Computed values

When In_{Ga} in cubic RhCoZnGa (space group F-43m, #216) (substituted fraction x = 1/8) is calculated with r2SCAN+SOC, the average DOS within approximately ±0.4 eV of the Fermi level is 0.499 states/eV per atom.

We ran rVV10 on GeTe (space group R-3m) and found that its average DOS within approximately ±0.4 eV of the Fermi level is 0.107 states/eV per atom.